DFT results

| compound | case | method | remark | result |
|---|---|---|---|---|
| gas-phase dissociative electron attachment e⁻ + SiF3(OEt) → SiF2(OEt) + F⁻ | - | CCSD(T)//ωB97X-D3(BJ) | not checked against measurements | 0 K thermochemical limit for the reaction 3.76 eV |
| SiH2(NEt2)2 adsorbed on Ru(0001), with a quarter layer of O in hcp hollows (2×2) | not dissociated, surface concentration 0.57E14 cm-2 | rev-vdW-DF2 | partly dissociated, with a bond stretched by over 18%; at best metastable, as a reacted form is lower in r2SCAN+rVV10; a bond of the surface opens | shortest interfacial Si-Ru bond, adsorbate Si to substrate Ru 2.32 angstrom |